Computed values

Calculations on Zr2VAl3 [R-3m, #166] (magnetic moments reversed on every other (10-10) plane) with HSE yield a magnetization M of 0.00 μ_B/atom.
With PBEsol+SOC, we obtain for GdBi2O4Cl [P4/mmm] (-3% biaxial strain in the (001) plane) a magnetization M of 0.87 μ_B/atom.